First-principles data

Within PBE, a film with its surfaces parallel to the (110) planes of Cu (~8 Å thick, outermost Cu replaced by Au) is found to have a density of states within about 0.2 eV of the Fermi energy of 0.293 states/eV per atom.
Within LDA+U, a Ni-on-Mn substitution (Ni<sub>Mn</sub>) in MnTiO<sub>3</sub> in R3c (1/8 substitution) is found to have a computed largest spacing between adjacent energy levels near the Fermi level of 1.583 eV and a computed ε(lowest unoccupied) − ε(highest occupied) of 1.583 eV.
Within PBE+D3(BJ), ordered FeS<sub>0.5</sub>Se<sub>0.5</sub> in P4mm (remark: doubtful) is found to have a C13 of 23.23 GPa, a C33 of 42.19 GPa, a C44 of 14.86 GPa and a VRH Poisson's ratio of 0.254.
Within PBEsol, BaRh<sub>2</sub>AsP(100) surface in I4mm (5.9-Å-thick slab) is found to have a computed band gap E<sub>g</sub> of 0.0 eV.
An In-on-Zr substitution (In<sub>Zr</sub>) in ZrSnSe<sub>4</sub> in P-3m1 (11.1% In-doped) was studied in PBE+D3(BJ), where its computed largest spacing between adjacent energy levels near the Fermi level equals 0.203 eV and its computed ε(lowest unoccupied) − ε(highest occupied) equals 0.000 eV.
Within PBEsol, In substituting for Ge (site 3 of 5) in Ge5Si in P-3m1 (3.33% In) is found to have a computed ε(lowest unoccupied) − ε(highest occupied) of 0.000 eV.
Ti<sub>2</sub>CuAl<sub>3</sub> in Cm was studied in PBE, where its unit cell dimension a equals 9.098 Å, its unit cell dimension b equals 3.836 Å, its lattice parameter c equals 5.633 Å, its density equals 4.332 g/cc, its average nearest-neighbor distance ⟨d<sub>NN</sub>⟩ equals 2.700 Å and its conventional-cell β equals 110.5 deg.
Within PBEsol+D3(BJ), Zn<sub>2</sub>C(001) surface in P4<sub>2</sub>/mnm (8.2-Å-thick slab) is found to have a density of states within about 0.2 eV of the Fermi energy of 0.230 states/eV per atom.